{"formula": "tetragonal (P42/nmc) Hf0.5Zr0.5O2 with Mg on 6.25% of the cation sites and W on 6.25% of the cation sites", "case": "stress-free, one quasi-random Hf14Zr14Mg2W2O64 cell", "xc": "r²SCAN+rVV10", "remark": "not checked against measurements; the tetragonal cell is distorted, and is tetragonal only on average", "Hill bulk modulus [GPa]": 174, "Hill shear modulus [GPa]": 51}
{"formula": "polar orthorhombic (Pca21) Hf0.5Zr0.5O2 with Pr on 6.25% of the cation sites and compensating vacancies on 1.56% of the O sites", "case": "stress-free, one quasi-random Hf15Zr15Pr2O63 cell", "xc": "r2SCAN", "remark": "not checked against measurements", "Hill bulk modulus [GPa]": 198, "Hill shear modulus [GPa]": 100}